First-principles data

Task: estimate the PET-OMat-S (machine-learned potential) result for ordered Sc0.5Ga0.5N [P4/mmm] (on the lattice of ScInN2).
Answer: B0 105 GPa

Task: estimate the DFT-PBEsol result for hexagonal GaN.
Answer: theoretical density 6.120 g/cm³, mean nearest-neighbor separation 1.945 Å, length of lattice vector a 3.182 Å, unit-cell parameter c 5.184 Å and ⟨d⟩ from the N site to its 4 NNs 1.947 Å
Experimentally, it has a density of 6.1 g/cm³ (298 K) and a = 3.19, c = 5.18 Å (hexagonal).

Task: estimate the DFT-PBE result for Ta2NbVO10 [Pm] (+2% biaxial strain in the (100) plane) (remark: doubtful).
Answer: hole conductivity effective mass (directional harmonic mean) 2.888 mₑ

Q: What does DFT-PBE give for Ga2O2Se [I4/mmm]?
A: The volume is 14 Å³ per atom.

Task: estimate the DFT-r2SCAN result for Ta3W3N4 [P4mm] (+1% uniaxial strain along [110]).
Answer: volume 12 Å³ per atom

Q: What does DFT-PBE give for ScYN2 [C2/m]?
A: The formation energy from the elements is -1.8 eV/atom.

Q: What does DFT-r2SCAN give for ordered In1.5Al1.5N2As [P3m1] (+0.75% biaxial strain in the (0001) plane)?
A: The length of lattice vector a is 3.648 Å, the unit-cell parameter c is 17.65 Å, the theoretical density is 5.153 g/cm³, the mean nearest-neighbor separation is 2.116 Å, the d_min(As–first shell) is 2.343 Å and the distance from arsenic to the furthest atom in its first coordination sphere is 2.643 Å.

Q: What does DFT (LDA) give for NaBiTeSe [P3m1] (P3m1 order with 50% unlike pairs) (remark: doubtful: it includes the strain energy of another functional's geometry)?
A: The formation energy from the elements is -0.4 eV/atom.

Task: estimate the DFT-PBEsol result for MnCo3 [P4/mmm] (+1% biaxial strain in the (001) plane).
Answer: length of lattice vector a 2.809 Å, unit-cell parameter c 5.640 Å, theoretical density 8.649 g/cm³, mean nearest-neighbor separation 2.426 Å, d_min(Co–first shell) 2.417 Å and distance from cobalt to the furthest atom in its first coordination sphere 2.455 Å

Task: estimate the DFT (LDA) result for KScTi2O6 [Amm2].
Answer: average electron effective mass 4.84 mₑ

Task: estimate the Stillinger-Weber (force field) result for Cd3Zn3S5Se [P3m1].
Answer: shear modulus (VRH average) 38.06 GPa, E_Hill 97.71 GPa, second-order elastic constant C11 129.9 GPa, second-order elastic constant C12 48.42 GPa, second-order elastic constant C13 46.30 GPa and second-order elastic constant C33 134.8 GPa

Q: What does DFT-PBEsol give for Al12P6As3BiSb2 [P1]?
A: The hole conductivity effective mass (directional harmonic mean) is 0.235 mₑ.